formula & space group & system & theory & remark & result \\
\hline
MgCdSTe & P3m1, #156 & gallium substituting for magnesium (Ga_Mg), biaxially strained by +1% in the ordered crystal's own (0001) plane, 1 out of 9 & MS2 & - & calculated largest gap near E_F 1.099 eV; calculated energy of the lowest unoccupied state relative to the highest occupied state 0.000 eV \\
Ag₂In₃ & - & slab cut parallel to the (0001) plane, approximately 12 Å thick, with Sb on the outermost In sites & DFT (LDA) & - & work function Φ 4.55 eV \\
HfZrS₂Se₂ & P2/m, #10 & - & DFT (LDA) & doubtful: the gap is so narrow that the bands may be inverted & electron effective mass 0.37 mₑ \\
naquite (iron monosilicide) & - & (001)-oriented surface, 6.6 Å slab & DFT-PBE & doubtful & work function Φ 4.59 eV \\